First-principles data

According to PBE0-D3(BJ)//ωB97X-D3(BJ), the reactant complex (RC) for CH3CH2OH + SiF(OSiH3)3 → HF + Si(OSiH3)3(OCH2CH3) in the gas phase (singlet; second reactant: a molecular model of a fluoride; surface modeled: silica) (remark: not checked against measurements) has an enthalpy relative to the separated reactants at 298 K of -28.5 kJ/mol.
At the PBE0-D3(BJ)//ωB97X-D3(BJ) level, an intermediate in the gas-phase ligand metathesis RhCl(PF3)2 + Al(CH3)3 → Rh(CH3)(PF3)2 + Al(CH3)2Cl (spin singlet, original and newly formed bonds coexisting) (remark: not checked against measurements) shows an enthalpy relative to the separated reactants at 298 K of -166.8 kJ/mol.
At the r²SCAN-D4//ωB97X-D3(BJ) level, the pre-reaction complex of the gas-phase insertion NbCl5 + SiF2 → Nb(SiClF2)Cl4 (spin multiplicity 1) (remark: not checked against measurements) shows an enthalpy relative to the separated reactants at 298 K of -39.6 kJ/mol.
According to ωB97M-V//ωB97X-D3(BJ), the product complex for the gas-phase silylation reaction Co(CH2CHCH2)(CO)3 + Si2H6 → Co(SiH3)(CO)3 + SiH3CH2CHCH2 (spin multiplicity 1) (remark: not checked against measurements) has an enthalpy relative to the separated reactants at 298 K of -65.7 kJ/mol.
At the r²SCAN-D4//ωB97X-D3(BJ) level, the reactant-side complex along the gas-phase abstraction path from TiF4 + SiCl3 to TiF3 + SiCl3F (spin-1/2 state) (remark: not checked against measurements) shows an enthalpy relative to the separated reactants at 298 K of -9.4 kJ/mol.
According to PBE0-D3(BJ)//ωB97X-D3(BJ), the reactant complex of the gas-phase abstraction PtCl2(CO)2 + SiH3 → PtCl(CO)2 + SiH3Cl (doublet) (remark: not checked against measurements; strong spin-orbit coupling is left out) has an enthalpy relative to the separated reactants at 298 K of -58.0 kJ/mol.
According to PBE0-D3(BJ)//ωB97X-D3(BJ), the reactant complex of the gas-phase reaction HfCp2Cl2 + Si(OH)(NH2)3 → Hf(OSi(NH2)3)Cp2Cl + HCl (singlet; second reactant: a molecular model of a silanol on nitride; surface modeled: silicon nitride) (remark: not checked against measurements) has an enthalpy relative to the separated reactants at 298 K of -36.3 kJ/mol.
According to r²SCAN-D4//ωB97X-D3(BJ), the reactant complex of the gas-phase abstraction Ir(acac)(cod) + OH → Ir(cyclo[CH2CH2CHCHCH2CHCHCH])(acac) + H2O (doublet; acac: acetylacetonate, cod: 1,5-cyclooctadiene) (remark: not checked against measurements) has an enthalpy relative to the separated reactants at 298 K of -156.7 kJ/mol.
According to ωB97M-V//ωB97X-D3(BJ), the product complex of the gas-phase reaction Hf(N(CH3)2)3Cp + SiH3NHSiH3 → Hf(N(SiH3)2)(N(CH3)2)2Cp + HN(CH3)2 (singlet; second reactant: a molecular model of an imide bridge; surface modeled: silicon nitride) (remark: not checked against measurements) has an enthalpy relative to the separated reactants at 298 K of -72.3 kJ/mol.
According to ωB97M-V//ωB97X-D3(BJ), the reactant complex of the gas-phase protolysis MoH2Cp2 + CH3OH → MoH(CH3O)Cp2 + H2 (spin multiplicity 1) (remark: not checked against measurements) has an enthalpy relative to the separated reactants at 298 K of -29.2 kJ/mol.
According to r²SCAN-D4//ωB97X-D3(BJ), the reactant complex (RC) for the ligand-exchange reaction Ga(CH3)3 + Zn(C2H5)2 → Ga(C2H5)(CH3)2 + Zn(C2H5)(CH3) in the gas phase (spin multiplicity 1) (remark: not checked against measurements) has an enthalpy relative to the separated reactants at 298 K of -32.6 kJ/mol.
According to PW6B95-D3(BJ)//ωB97X-D3(BJ), the post-reaction complex of the ligand exchange AlCl3 + Al(CH3)3 → Al(CH3)Cl2 + Al(CH3)2Cl in the gas phase (spin multiplicity 1) (remark: not checked against measurements) has an enthalpy relative to the separated reactants at 298 K of -168.8 kJ/mol.